| compound | case | theory | remark | core-level Y 3d5/2 binding energy (from the vacuum level of the adsorbate-free surface, calibrated to one measured line) [eV] |
|---|---|---|---|---|
| fluorinated bixbyite Y2O3(111) slab with 3.1 bridge-site F atoms per nm² of surface | surface Y atom (bonded to 4 O and 2 F, and to Cl of the adsorbate; 0.9 Å below the adsorbate-free surface's top heavy atom) beside reacted SiMe3Cl (split into C3H9Si (on O) and Cl (on Y)), surface coverage 0.52 nm⁻² | r2SCAN ΔSCF on r2SCAN+rVV10 geometries | its lab check passed, but had no case like this; its calibration, in a metal, may not carry over; other products may be lower; less sure for a transition metal in a compound | 161.63 |